Calculated properties

At the r2SCAN+rVV10 on rescaled rev-vdW-DF2 geometries level, one O-for-Si substitution 4.5 Å deep in CoSi2(111) with Si termination (structural relaxation displaces oxygen from the site) (remark: the same calculation in rev-vdW-DF2 missed its lab check on pure metals; the thin clean slab is slightly more stable with its upper planes slid; in this small cell a structure with slid planes lies lower; reference state: in this small cell a structure with slid planes lies lower) shows a segregation energy (from the like site 6.1 Å deep, negative if this site is favored) of -0.02 eV. According to BEEF-vdW on rescaled rev-vdW-DF2 geometries, Si-terminated IrSi(011) with one Ir atom 0.6 Å below the surface replaced by Ge (b < a < c setting, Ge relaxes off-site) (remark: the same calculation in rev-vdW-DF2 missed its lab check on pure metals; metastable, as the impurity lies lower away from the site; reference state: a whole plane shifted sideways, so it may depend on the slab's size) has a segregation energy (from the like site 3.5 Å deep, negative if this site is favored) of -1.26 eV. According to HSE06 on r2SCAN geometries, B-site Sc at the (111) ISF in boron nitride (space group #216) (net charge 0 e) (remark: not checked against measurements) has a segregation energy (on the site nearest the fault plane, negative if bound) of -0.714 eV. According to r²SCAN, Ta-site Ti at a (0001) planar stacking fault (SF) in tantalum disilicide (space group #180) (fault vector 1/6[2-1-10]) (remark: not checked against measurements) has a segregation energy (on the site nearest the fault plane, negative if bound) of 0.192 eV, a segregation energy (on the lowest site near the fault, negative if bound) of 0.044 eV and a change in the fault energy per 1% of sites (estimated for a dilute random solution) of 2.2 mJ/m². At the PBEsol on r2SCAN geometries level, Cu substituting for Al at the (110) antiphase boundary in ruthenium aluminide (space group #221) (1/2[1-11] translation, with the structure then moved off ideal parallel to the fault plane) (remark: not checked against measurements) shows a segregation energy (on the site nearest the fault plane, negative if bound) of -0.342 eV. At the r²SCAN level, interstitial O at the intrinsic stacking fault on (111) in Ir (space group Fm-3m) (remark: not checked against measurements) shows a segregation energy (on the lowest site in the fault, negative if bound) of -0.065 eV. According to RPBE on r2SCAN geometries, Rh-site Li at the (111) ISF in rhodium (space group #225) (remark: not checked against measurements) has a segregation energy (on the site nearest the fault plane, negative if bound) of -0.203 eV. At the RPBE on r2SCAN geometries level, Hf on Mo's site at the top of the slip by 1/2[11-1] on (112) in Mo (space group Im-3m) (remark: not checked against measurements) shows a segregation energy (on the site nearest the fault plane, negative if bound) of -0.175 eV.